{"formula": "[TaO(OH)₅]2- in aqueous media", "case": "octahedral structure, 2S + 1 = 1", "xc": "ωB97M-V/SMD//B3LYP-D4 with no outer waters", "Ta partial atomic charge (IAO) [e]": 1.86, "O(oxo) IAO charge [e]": -0.94, "average IAO charge per hydroxide ligand [e]": -0.59, "most positive IAO partial charge among the hydrogen atoms [e]": 0.380}